Calculated properties

Pd3S(001)/BeS(110) / r²SCAN+rVV10 with HSE06 band edges (remark: this method failed a lab check: a barrier's change between two metals on one substrate) / electron Schottky barrier 1.86 eV / hole Schottky barrier 2.22 eV
Hf5Te4(100)/CuAlTe2(110) interface / r²SCAN+rVV10 (remark: this method failed a lab check: work of separation) / interface separation energy 0.513 J m⁻²